formula  system  functional  remark  result
amorphous Si40C44H60 (SiC:H, [H] = 42 at.%)  reaction Si-CH3 + HF → Si-F + CH4 of one molecule with one Si-CH3 bond, for a single Si–C bond of 1.88 Å chosen as representative, the attacked Si having 1 H and 3 C nearest neighbours and the leaving C having 3 H and 1 Si, at 109°, 111° and 115° to the bond  PBE0-D3(BJ) on r²SCAN+rVV10 geometries  the glass is a bond-switching model  calculated band gap at Γ of the host cell before the molecule is added 4.47 eV; calculated supercell band gap at Γ with the unreacted molecule nearby 4.49 eV; calculated Γ-point band gap of the cell at the transition state 4.13 eV; calculated HOMO–LUMO gap of the product cell at Γ 4.44 eV
a-SiN:H with 20 at.% H (Si44N62H26 model)  reaction Si-N + HBr → Si-Br + H-N of one molecule with one Si-N bond, one scissile bond of 1.74 Å picked for a low-energy TS, attacked Si centre bearing 4 N, departing N bearing 1 H and 2 Si at 115° and 124° to the scissile bond  PBE0-D3(BJ) on r²SCAN+rVV10 geometries  the glass is a bond-switching model; the molecule falls apart with no barrier; the attacked bond doesn't fully break  calculated HOMO–LUMO gap of the product cell at Γ 5.61 eV
P-doped amorphous SiO2 (PSG) with eight Si atoms for every P atom (simulation cell Si32P4O74)  reaction Si-O + HF → Si-F + H-O of one molecule with one Si-O bond, one bond selected for low ETS, r = 1.6 Å, CN(attacked Si) = 4 O, CN(leaving O) = 2 Si, θ(Si–O–Si) = 147°  PBE0-D3(BJ) on r²SCAN+rVV10 geometries  the glass is a bond-switching model; the molecule splits at another bond first  calculated HOMO–LUMO gap of the product cell at Γ 7.80 eV
organosilicate glass (SiCOH) with one methyl group to each Si (modelled as Si22C22O33H66)  reaction Si-O + H2 → Si-H + H-O of one molecule with one Si-O bond, at one 1.63 Å bond picked for a low product, with the attacked Si bonded to 3 O and 1 C, and the leaving O to 2 Si at an angle of 135° to the bond  PBE0-D3(BJ) on r²SCAN+rVV10 geometries  the glass is a bond-switching model  calculated band gap at Γ of the host cell before the molecule is added 7.66 eV; calculated supercell band gap at Γ with the unreacted molecule nearby 7.68 eV; calculated Γ-point band gap of the cell at the transition state 6.75 eV; calculated HOMO–LUMO gap of the product cell at Γ 7.67 eV
OH-containing amorphous SiO2 (OH/Si molar ratio 1/6, cell composition Si36O75H6)  reaction Si-OH + HCl → Si-Cl + H2O of one molecule with one Si-OH bond, at one 1.62 Å bond selected for low product energy, attacked Si coordinated by 4 O, leaving O by 1 H and 1 Si, Si–O–H angle 124°  PBE0-D3(BJ) on r²SCAN+rVV10 geometries  the glass is a bond-switching model  calculated band gap at Γ of the host cell before the molecule is added 8.32 eV; calculated supercell band gap at Γ with the unreacted molecule nearby 8.25 eV; calculated Γ-point band gap of the cell at the transition state 7.14 eV; calculated HOMO–LUMO gap of the product cell at Γ 8.35 eV
amorphous Ta2O5  reaction Ta-O + NH3 → Ta-NH2 + H-O of one molecule with one Ta-O bond, at one 2.13 Å bond picked as typical, with the attacked Ta bonded to 6 O, and the leaving O to 3 Ta at angles of 98° and 147° to the bond  PBE0-D3(BJ) on r²SCAN+rVV10 geometries  a learned potential made the glass  calculated band gap at Γ of the host cell before the molecule is added 5.52 eV; calculated supercell band gap at Γ with the unreacted molecule nearby 5.45 eV
amorphous Al2O3  reaction Al-O + HBr → Al-Br + H-O of one molecule with one Al-O bond, at one 1.88 Å bond picked for a low transition state, with the attacked Al bonded to 5 O, and the leaving O to 3 Al at angles of 94° and 131° to the bond  PBE0-D3(BJ) on r²SCAN+rVV10 geometries  a learned potential made the glass  calculated band gap at Γ of the host cell before the molecule is added 6.23 eV
amorphous SiBCN with 8% H (modelled as Si28B24N54C8H10)  reaction B-N + H2 → B-H + H-N of one molecule with one B-N bond, at one 1.4 Å bond picked as typical, with the attacked B bonded to 2 N and 1 C, and the leaving N to 1 H, 1 B and 1 Si at angles of 120° and 123° to the bond  PBE0-D3(BJ) on r²SCAN+rVV10 geometries  the glass is a bond-switching model; this glass's gap and easiest reactions may be those of defects; the attacked bond doesn't fully break  calculated Γ-point band gap of the cell at the transition state 4.08 eV; calculated HOMO–LUMO gap of the product cell at Γ 4.07 eV
BPSG oxide with atomic ratios B/Si = 3/14 and P/Si = 2/14 (simulation cell Si28B6P4O75)  reaction P=O + HF → P(F)-OH of one molecule with one P=O bond, at one 1.46 Å bond picked for a low transition state and for a low product, with the attacked P bonded to 4 O, and the double bond's O to 1 P  r²SCAN+rVV10  the glass is a bond-switching model; the highest of 2 saddles  calculated Γ-point band gap of the cell at the transition state 5.67 eV
vitreous Si2N2O  reaction Si-N + HF → Si-F + H-N of one molecule with one Si-N bond, attack at the Si of one SiN4 unit, 1.75 Å bond taken as typical, leaving N shared by 3 Si at 109° and 121° to this bond  PBE0-D3(BJ) on r²SCAN+rVV10 geometries  a learned potential made the glass  calculated band gap at Γ of the host cell before the molecule is added 5.91 eV; calculated supercell band gap at Γ with the unreacted molecule nearby 5.89 eV
hydrogenated amorphous silicon carbonitride (a-SiCN:H, 39 at.% H, Si36N22C28H54 cell)  reaction Si-N + HF → Si-F + H-N of one molecule with one Si-N bond, one representative 1.77 Å bond, attacked Si coordinated by 1 N and 3 C, leaving N by 3 Si at 113° and 119° to that bond  PBE0-D3(BJ) on r²SCAN+rVV10 geometries  the glass is a bond-switching model; the highest of 2 saddles  calculated Γ-point band gap of the cell at the transition state 5.54 eV
Si27C18O45H54 supercell representing low-k OSG (SiCOH) with 2 terminal methyls per 3 Si  reaction Si-CH3 + HCl → Si-Cl + CH4 of one molecule with one Si-CH3 bond, for one representative 1.85 Å Si–C bond, attacked Si coordinated by 3 O and 1 C, leaving C by 3 H and 1 Si, at 108°, 112° and 113° to the breaking bond  PBE0-D3(BJ) on r²SCAN+rVV10 geometries  the glass is a bond-switching model  calculated band gap at Γ of the host cell before the molecule is added 7.91 eV; calculated supercell band gap at Γ with the unreacted molecule nearby 7.94 eV; calculated Γ-point band gap of the cell at the transition state 5.68 eV; calculated HOMO–LUMO gap of the product cell at Γ 7.91 eV
vitreous SiO2  reaction Si-O + HCl → Si-Cl + H-O of one molecule with one Si-O bond, one bond selected for low ETS, r = 1.62 Å, CN(attacked Si) = 4 O, CN(leaving O) = 2 Si, θ(Si–O–Si) = 128°  PBE0-D3(BJ) on r²SCAN+rVV10 geometries  a learned potential made the glass; the highest of 2 saddles; a higher saddle may lie on the way  calculated Γ-point band gap of the cell at the transition state 7.33 eV
organosilicate glass (SiCOH) with CH2 as a quarter of its bridges (modelled as Si32C16O48H32)  reaction Si-O + H2O → Si-OH + H-O of one molecule with one Si-O bond, at one 1.63 Å bond picked for a low transition state, with the attacked Si bonded to 3 O and 1 C, and the leaving O to 2 Si at an angle of 138° to the bond  PBE0-D3(BJ) on r²SCAN+rVV10 geometries  the glass is a bond-switching model; the highest of 2 saddles  calculated Γ-point band gap of the cell at the transition state 7.11 eV
vitreous ZrO2  reaction Zr-O + NH3 → Zr-NH2 + H-O of one molecule with one Zr-O bond, at one 2.18 Å bond picked for a low product, with the attacked Zr bonded to 6 O, and the leaving O to 4 Zr at angles of 100°, 103° and 106° to the bond  PBE0-D3(BJ) on r²SCAN+rVV10 geometries  a learned potential made the glass; the attacked bond doesn't fully break  calculated Γ-point band gap of the cell at the transition state 6.02 eV; calculated HOMO–LUMO gap of the product cell at Γ 5.64 eV
amorphous SrTiO3  reaction Sr-O + H2O → Sr-OH + H-O of one molecule with one Sr-O bond, at one 2.59 Å bond picked as typical, with the attacked Sr bonded to 7 O, and the leaving O to 1 Ti and 3 Sr at angles of 89°, 97° and 110° to the bond  PBE0-D3(BJ) on r²SCAN+rVV10 geometries  a learned potential made the glass  calculated band gap at Γ of the host cell before the molecule is added 5.50 eV; calculated supercell band gap at Γ with the unreacted molecule nearby 5.47 eV